First-principles data

N12 gives a tantalum substitutional on scandium (Ta_Sc) in ScZrGa4 [Imm2] (25% Ta doping) a DOS within ~0.4 eV of EF of 0.340 states/eV per atom.
LDA gives the (001) surface of Ti3V2N4 [C2/m] (12.4 Å thick film) a work function Φ of 4.0 eV.